Simulation summary

We ran vdW-DF-cx on tetragonal Mo4Ta (space group No. 139) and found that its density of electronic states g(E) within roughly 0.2 eV on either side of the Fermi level is 0.443 states/eV per atom.

We ran PBEsol on RhNiCu (space group P4mm) and found that its density of electronic states g(E) within roughly 0.2 eV on either side of the Fermi level is 1.364 states/eV per atom, its spin polarization near the Fermi level is -20.61 %, its G_VRH is 81.93 GPa, its Hill-averaged Young's modulus is 218.5 GPa, its elastic constant C11 is 331.7 GPa and its elastic constant C12 is 150.1 GPa.

When cubic GePtSi (space group No. 216) is calculated with SCAN, the density of electronic states g(E) within roughly 0.2 eV on either side of the Fermi level is 0.394 states/eV per atom and the ⟨v_F⟩ is 9.305 10⁵ m/s.

We ran PBEsol on hexagonal Ga3NiSc3Si2 (space group No. 189) and found that its density of electronic states g(E) within roughly 0.2 eV on either side of the Fermi level is 0.453 states/eV per atom, its G_VRH is 68.69 GPa, its Hill-averaged Young's modulus is 171.0 GPa, its elastic constant C11 is 178.6 GPa, its elastic constant C12 is 81.07 GPa and its elastic constant C13 is 71.03 GPa.

When InSH (space group P-6m2) is calculated with HISS, the density of electronic states g(E) within roughly 0.2 eV on either side of the Fermi level is 0.159 states/eV per atom and the ⟨v_F⟩ is 6.401 10⁵ m/s.

When orthorhombic RhYZn (space group No. 63) is calculated with WC, the density of electronic states g(E) within roughly 0.2 eV on either side of the Fermi level is 0.512 states/eV per atom.

When TiNb2 (space group Fd-3m) is calculated with vdW-DF3-opt1, the density of electronic states g(E) within roughly 0.2 eV on either side of the Fermi level is 2.093 states/eV per atom.

We ran PBEsol on orthorhombic Ni5Ti (space group No. 65) (uniaxial strain ∥ [001]: -2%) and found that its density of electronic states g(E) within roughly 0.2 eV on either side of the Fermi level is 1.053 states/eV per atom, its strain energy is 2.200 meV/atom and its applied uniaxial stress (σ > 0 for tension) is -3.179 GPa.

When rhombohedral Al2Ga3P2Sb3 (space group No. 160) is calculated with PBEsol, the density of electronic states g(E) within roughly 0.2 eV on either side of the Fermi level is 0.030 states/eV per atom, the G_VRH is 34.30 GPa, the Hill-averaged Young's modulus is 86.80 GPa, the elastic constant C11 is 110.8 GPa, the elastic constant C12 is 39.26 GPa and the elastic constant C13 is 32.06 GPa.

When Pt2CoAl3 (space group P4/mmm) (+0.75% uniaxial strain along [110]) is calculated with AM05, the density of electronic states g(E) within roughly 0.2 eV on either side of the Fermi level is 0.574 states/eV per atom.

When ReNi5 (space group P-62m) is calculated with LDA, the density of electronic states g(E) within roughly 0.2 eV on either side of the Fermi level is 1.303 states/eV per atom.

We ran HSEsol on hexagonal C2Nb4SiZn (space group No. 187) (in the Nb4ZnAlC2 lattice) and found that its density of electronic states g(E) within roughly 0.2 eV on either side of the Fermi level is 0.427 states/eV per atom.

We ran PBEsol on tetragonal Ag3BaLa2 (space group No. 123) and found that its density of electronic states g(E) within roughly 0.2 eV on either side of the Fermi level is 0.941 states/eV per atom, its G_VRH is 16.66 GPa, its Hill-averaged Young's modulus is 44.51 GPa, its elastic constant C11 is 58.67 GPa, its elastic constant C12 is 37.27 GPa and its elastic constant C13 is 37.31 GPa.

We ran MS2 on L10 IrNb and found that its density of electronic states g(E) within roughly 0.2 eV on either side of the Fermi level is 0.781 states/eV per atom and its ⟨v_F⟩ is 6.332 10⁵ m/s.

We ran MS1 on MoP (space group P-6m2) (+3.6% shear strain between [11-20] and [0001]) and found that its density of electronic states g(E) within roughly 0.2 eV on either side of the Fermi level is 0.369 states/eV per atom, its ⟨v_F⟩ is 6.444 10⁵ m/s, its strain energy is 10.41 meV/atom and its stress in shear is 6.481 GPa.

We ran mBEEF on rhombohedral CuIrSrZn (space group No. 160) and found that its density of electronic states g(E) within roughly 0.2 eV on either side of the Fermi level is 0.418 states/eV per atom and its ⟨v_F⟩ is 5.029 10⁵ m/s.

When hexagonal CuSb (space group No. 194) is calculated with vdW-DF3-opt2, the density of electronic states g(E) within roughly 0.2 eV on either side of the Fermi level is 0.427 states/eV per atom and the ⟨v_F⟩ is 7.966 10⁵ m/s.

When tetragonal Co2PdSi2 (space group No. 127) is calculated with HSE06, the density of electronic states g(E) within roughly 0.2 eV on either side of the Fermi level is 0.358 states/eV per atom.

When orthorhombic As2BaCu (space group No. 63) (in the BaPdAs2 lattice) is calculated with PBEsol, the density of electronic states g(E) within roughly 0.2 eV on either side of the Fermi level is 0.332 states/eV per atom.

We ran HSE06 on NiAs-type TiAs (space group P63/mmc) (at 2 GPa) and found that its density of electronic states g(E) within roughly 0.2 eV on either side of the Fermi level is 0.582 states/eV per atom and its ⟨v_F⟩ is 3.152 10⁵ m/s.

We ran LDA on Mn3FeAl4 (space group P4/mmm) (+3% biaxial strain in the (110) plane) and found that its density of electronic states g(E) within roughly 0.2 eV on either side of the Fermi level is 0.856 states/eV per atom, its spin polarization near the Fermi level is -28.82 % and its highest spin moment of any atom is 1.980 μ_B.

When orthorhombic CN3Ti2W2 (space group No. 25) is calculated with HSE03, the density of electronic states g(E) within roughly 0.2 eV on either side of the Fermi level is 0.189 states/eV per atom.

We ran HSEsol on orthorhombic Al5Ti3 (space group No. 42) and found that its density of electronic states g(E) within roughly 0.2 eV on either side of the Fermi level is 0.624 states/eV per atom.

When tetragonal AgAuIn (space group No. 129) is calculated with HSE06, the density of electronic states g(E) within roughly 0.2 eV on either side of the Fermi level is 0.280 states/eV per atom.